At the PBEsol + Landauer transport level, C solutes at the symmetric Σ7 (21-30)[0001] tilt boundary in hcp Ru (interstitial occupancy, solute areal density of 3.28×10¹⁴ cm⁻²) (remark: the same calculation in r2SCAN missed its lab check on pure metals' clean boundaries; may not be converged) shows a segregation-induced change in GB specific resistance of 0.108 fΩ m², an area-specific resistance of 0.687 fΩ m², an electron reflection coefficient R (mean) of 50.0 % and a Landauer conductance per unit area of 0.7279 ×10¹⁵ S/m².